Simulation summary

CoPt4Cu3 [P1] | DFT-PBEsol | mean atomic volume 13.1 Å3/atom
MgNi4Ga3 [R-3m], Si_Ga (8-fold site), 1 in every 12 substituted | r2SCAN+SOC (remark: doubtful: it includes the strain energy of another functional's geometry) | energy of substitution -0.24 eV
MnFe4Ni15 [P4/mmm] | r2SCAN+rVV10 (remark: doubtful: it includes the strain energy of another functional's geometry) | formation energy per atom -0.15 eV atom⁻¹
Hf3TiS4Se4, Nb substituting for Hf (site 2 of 3) in a sheet, 1 in 9 | DFT-PBEsol | work function Φ 5.37 eV
Hf5In3(110) surface [P4/mmm], 8.7 Å thick film | DFT (r2SCAN) | specific surface energy 1.64 J m⁻²
B20 RuSi, Rh_Ru, 1 in every 16 substituted | DFT (r2SCAN) (remark: doubtful: the moment doesn't fit the electron count, so bands are partly filled on this k-mesh) | net spin magnetisation per cell 0.680 μ_B | highest spin moment of any atom 0.139 μ_B
CrNiGe [Cmcm], neutral Ge-on-Cr antisite, 24-atom cell | DFT-PBEsol | average displacement of first-nearest-neighbor atoms away from the defect site 0.026 Å | largest displacement of a host atom 0.086 Å
Rb2OsF6 [P-3m1], neutral V_F, calculated in a cell of 27 atoms | DFT (r2SCAN) | spin polarisation in the vicinity of the Fermi level -99.79 % | net spin magnetisation per cell 7 μ_B | highest spin moment of any atom 1.685 μ_B
D019 Co3Pt(0001) surface, 6.1 Å thick film | DFT-PBEsol | work function Φ 5.16 eV
Ca2LaGa6 [P6/mmm], (10-10) surface, 19.1 Å film | HSEsol | density of states within about 0.2 eV of the Fermi energy 0.537 states/eV per atom
SnPt2O6 [C2/m], atomically thin sheet, 1L | DFT-PBEsol | conduction band minimum below the vacuum level 5.05 eV
B11 TiAu, Ca_Ti, 1 in every 16 substituted | DFT (r2SCAN) | unit cell dimension a 3.364 Å | unit-cell parameter c 6.084 Å | mean distance between the dopant and its 14 nearest neighbours 3.072 Å | change in average atomic volume 2.284 %
KSnH [P-1], In_Sn, 1 in every 12 substituted | vdW-DF-cx (remark: doubtful: it includes the strain energy of another functional's geometry) | energy of substitution 0.71 eV
CdAlAsSe [R3m] | OFR2 | mean atomic volume 25.1 Å3/atom
Pd2BiO4 [P-1], Pb_Pd (site 3 of 4), 1 in every 8 substituted | DFT (r2SCAN) | unit cell dimension a 5.685 Å | lattice constant b 6.264 Å | unit-cell parameter c 6.672 Å | mean distance between the dopant and its 4 nearest neighbours 2.415 Å | change in average atomic volume 4.616 %
Ba2PbF6(100) surface [Immm], 4.3 Å thick film | DFT-PBEsol | specific surface energy 0.35 J m⁻²